Within DFT-r2SCAN, Zr₅Se₅O₃ (Cm, monoclinic) is found to have a volume of 20.6 Å³ per atom. Within DFT-HSE06, a (11-20) surface slab of CaZrP₂ (thickness ≈ 9 Å, indices referred to the ordered cell, Cd substituted for the outermost Ca) is found to have an electron affinity of 4.61 eV.